Calculated properties

amorphous LaAlO3, P on O's site, mean over sites by HSE06 hybrid DFT (remark: this method missed its lab check; a learned potential made the glass) → ε_vert(0→+1) − E_VBM 0.72 eV, E_CBM − ε_vert(0→+1) 4.54 eV, ε_vert(0→-1) − E_VBM 3.71 eV, E_CBM − ε_vert(0→-1) 1.56 eV, ε_vert(-1→0) − E_VBM 1.51 eV, E_CBM − ε_vert(-1→0) 3.76 eV
Sr0.2Ti0.2O0.6 glass, F_O by HSE06 hybrid DFT (remark: this method failed its lab check; a learned potential made the glass; the carrier often lies away from the defect) → standard deviation of the (0/-1) trap level above E_V among sites 0.17 eV, standard deviation of the (+1/-1) trap level above E_V among sites 0.08 eV
In0.48Mg0.24Ga0.2Zn0.08O1.34 glass by r²SCAN with HSE06's shift (remark: a learned potential made the glass) → n at 633 nm 1.999
amorphous Ta21La19Al7Te53 oxide by r²SCAN with HSE06's shift (remark: a learned potential made the glass) → calculated Tauc band gap 3.899 eV, n at 633 nm 2.045